* XeF2 adsorbed on an α-cristobalite SiO2(101) slab carrying 4.9 Si-CH3 per nm², coverage 0.61 per nm², reacted: split into XeCH3F (with CH3 from the surface, unbound) and F (on Si), 1 Xe-F bond opened: r²SCAN+rVV10 (remark: not checked against measurements; other products may be lower) reactive chemisorption energy, gas-phase reference (negative = exothermic) -2.15 eV
* BF3 on bare tetragonal rutile TiO2(110), coverage 0.87 per nm², reacted: split into BF2 (on O) and F (on Ti), 1 B-F bond opened: r²SCAN+rVV10 (remark: not checked against measurements; depends on the slab's thickness; other products may be lower) reactive chemisorption energy, gas-phase reference (negative = exothermic) -1.54 eV
* hexafluorobutadiene adsorbed on bare monoclinic ZrO2(-111), coverage 0.75 per nm², reacted: split into C4F4 (on O and Zr) and 2 × F (on Zr), 2 C-F bonds opened: r²SCAN+rVV10 (remark: not checked against measurements; other products may be lower) reactive chemisorption energy, gas-phase reference (negative = exothermic) -4.17 eV
* H2S adsorbed on clean tetragonal W2N(001) (β-Mo2N type), coverage 0.68 per nm², reacted: split into S (on W) and 2 × H (on W), 2 S-H bonds opened: RPBE (remark: the same calculation in r2SCAN+rVV10 missed its lab check; the product may have another structure in this method; the clean slab may have lower forms; the surface is metastable, as it has a lower form; other products may be lower) reactive chemisorption energy, gas-phase reference (negative = exothermic) -2.98 eV
* O2 adsorbed on Ru(0001), with a full layer of H in fcc hollows, coverage 0.99 per nm², reacted: O2H (with H from the surface, on Ru): r²SCAN+rVV10 (remark: not checked against measurements; other products may be lower) reactive chemisorption energy, gas-phase reference (negative = exothermic) -1.27 eV
* MoO2Cl2/Si(100)-(2×1)-Cl (one Cl bonded to each dimer atom), coverage 0.85 per nm², reacted: MoO2Cl3 (with Cl from the surface, on Si): rev-vdW-DF2//r²SCAN+rVV10 (remark: not checked against measurements; other products may be lower) reactive chemisorption energy, gas-phase reference (negative = exothermic) -0.39 eV
* XeF2-adsorbed hydroxylated bixbyite Y2O3 (111) surface, 3.1 bridging OH groups/nm², coverage 0.52 per nm², reacted: split into Xe (on Y) and 2 × F (on Y), 2 Xe-F bonds opened: ωB97M-V//r²SCAN+rVV10 (remark: not checked against measurements; other products may be lower) reactive chemisorption energy, gas-phase reference (negative = exothermic) -4.18 eV
* Ti(NMe2)4 adsorbed on Si0.5Ge0.5(100)-(2×1), with one Cl on each dimer atom, coverage 0.82 per nm², reacted: split into TiC6H18N3Cl (with Cl from the surface, unbound) and C2H6N (on Si), 1 Ti-N bond opened: RPBE-D3//r²SCAN+rVV10 (remark: not checked against measurements; one random arrangement of the alloy; other products may be lower) reactive chemisorption energy, gas-phase reference (negative = exothermic) -1.34 eV
* Sn(NMe2)4 adsorbed on bare W(110), coverage 0.88 per nm², reacted: split into SnC4H12N2 (on W) and 2 × C2H6N (on W), 2 Sn-N bonds opened: r²SCAN+rVV10 (remark: this method missed its lab check; other products may be lower) reactive chemisorption energy, gas-phase reference (negative = exothermic) -6.61 eV
* HfCl4 adsorbed on bare WC(0001), ending in W, coverage 1.14 per nm², reacted: split into HfCl2 (on W) and 2 × Cl (on W), 2 Hf-Cl bonds opened: r²SCAN+rVV10 (remark: this method missed its lab check; other products may be lower) reactive chemisorption energy, gas-phase reference (negative = exothermic) -3.04 eV
* MgCp2 adsorbed on bare amorphous InGaZnO4, coverage 0.86 per nm², reacted: split into MgC5H5 (on O and Zn) and C5H5 (on In), 5 Mg-C bonds opened: HSE06-D3//r²SCAN+rVV10 (remark: not checked against measurements; one small patch, and a learned potential made the glass; other products may be lower) reactive chemisorption energy, gas-phase reference (negative = exothermic) -3.38 eV
* acetylacetone (enol) adsorbed on hydroxylated bixbyite In2O3(111), with 3.4 bridging OH per nm², coverage 0.56 per nm², reacted: split into C5H7O2 (on In) and H (on O), 1 O-H bond opened: HSE06-D3//r²SCAN+rVV10 (remark: not checked against measurements; other products may be lower) reactive chemisorption energy, gas-phase reference (negative = exothermic) -1.82 eV